{"formula": "Sc3FeGa3Sn2", "sg": "#189", "xc": "BEEF-vdW", "mean density of states in a window of roughly ±0.2 eV centred on EF [states/eV per atom]": 0.324}
{"formula": "ScPd7Ga2", "sg": "#139", "case": "(1 0 0) surface plane, 6.0 Å film", "xc": "HISS", "mean density of states in a window of roughly ±0.2 eV centred on EF [states/eV per atom]": 0.288}
{"formula": "MgY2Sc", "sg": "P4/mmm", "xc": "r2SCAN+rVV10", "mean density of states in a window of roughly ±0.2 eV centred on EF [states/eV per atom]": 1.489, "average vF [10⁵ m/s]": 1.642}
{"formula": "InBi (indium bismuthide)", "sg": "#187", "case": "(11-20) surface plane, 8.6 Å film", "xc": "PBEsol", "remark": "doubtful", "mean density of states in a window of roughly ±0.2 eV centred on EF [states/eV per atom]": 0.523}
{"formula": "CaCu2Al", "sg": "#160", "xc": "HSE06", "mean density of states in a window of roughly ±0.2 eV centred on EF [states/eV per atom]": 0.381, "average vF [10⁵ m/s]": 7.583}
{"formula": "MoPAs", "sg": "#12", "case": "(1 1 0) surface plane, 5.9 Å film", "xc": "HSE12", "mean density of states in a window of roughly ±0.2 eV centred on EF [states/eV per atom]": 0.289}
{"formula": "BaMnN3", "sg": "#63", "case": "(1 0 0) surface plane, 6.2 Å film", "xc": "r2SCAN", "remark": "doubtful: the cells may differ in a second way, such as a distortion that only some of them made, so their differences needn't come from the stated change", "mean density of states in a window of roughly ±0.2 eV centred on EF [states/eV per atom]": 0.245, "spin polarisation near the Fermi level [%]": 26.20, "largest atomic spin magnetic moment [μ_B]": 2.772}
{"formula": "TiVMoCo", "sg": "#216", "case": "(1 1 0) surface plane, 8.4 Å film", "xc": "PBEsol", "mean density of states in a window of roughly ±0.2 eV centred on EF [states/eV per atom]": 0.924}
{"formula": "MAX-phase V2GaC", "case": "(10-10) surface plane, 10.0 Å film", "xc": "PBEsol", "mean density of states in a window of roughly ±0.2 eV centred on EF [states/eV per atom]": 0.783}
{"formula": "Te (tellurium)", "sg": "#221", "case": "(0 0 1) surface plane, 16.2 Å film", "xc": "LDA", "mean density of states in a window of roughly ±0.2 eV centred on EF [states/eV per atom]": 0.621}
{"formula": "Ta5Mo", "sg": "#123", "case": "(1 1 0) surface plane, 6.9 Å film", "xc": "r2SCAN+SOC", "mean density of states in a window of roughly ±0.2 eV centred on EF [states/eV per atom]": 1.197}
{"formula": "InBi2Te4", "sg": "#166", "case": "2D form, 2 layers", "xc": "LDA", "mean density of states in a window of roughly ±0.2 eV centred on EF [states/eV per atom]": 0.468}
{"formula": "Mg3PdAu", "sg": "Cmcm", "xc": "LDA", "mean density of states in a window of roughly ±0.2 eV centred on EF [states/eV per atom]": 0.297}
{"formula": "Pt8Te", "sg": "#139", "case": "(0 0 1) surface plane, 7.9 Å film", "xc": "r2SCAN+SOC", "mean density of states in a window of roughly ±0.2 eV centred on EF [states/eV per atom]": 1.099}
{"formula": "NbWPd2Si2", "sg": "#11", "case": "(0 1 0) surface plane, 5.5 Å film", "xc": "r2SCAN", "mean density of states in a window of roughly ±0.2 eV centred on EF [states/eV per atom]": 0.689}
{"formula": "Ti4Mo", "sg": "#11", "case": "(0 0 1) surface plane, 8.0 Å film", "xc": "r2SCAN", "mean density of states in a window of roughly ±0.2 eV centred on EF [states/eV per atom]": 1.654}